Calculated properties

Crystal, Theory, Valence-band edge of MgPSe3 above that of InGaZnO4 [eV], Conduction-band edge of MgPSe3 above that of InGaZnO4 [eV]
MgPSe3(0001) [R-3]/InGaZnO4(11-20) [R3m], r2SCAN+rVV10 with HSE06 band edges, 0.167, 0.182